α-alumina, Ga atom occupying an Al lattice site complexed with H in an interstitial position, charge -1, atom: Al with 1 H at 1.75 Å and 6 O at 1.87 to 2.09 Å, 1.8 Å from the defect
functional: r2SCAN ΔSCF
remark: such values missed their lab check, which had only other elements
Al 2p core-level shift relative to the perfect crystal: -0.34 eV
Al 2p initial-state CLS vs. defect-free bulk: -0.16 eV
final-state relaxation contribution to the Al 2p BE shift from the perfect-lattice value: -0.18 eV

w-aluminum nitride, P atom occupying an Al lattice site, charge -2, atom: Al with 5 N at 1.93 to 2.07 Å, 4.6 Å from the defect
functional: PBEsol ΔSCF on r2SCAN geometries
remark: such values missed their lab check, which had only other elements
Al 2p core-level shift relative to the perfect crystal: -0.95 eV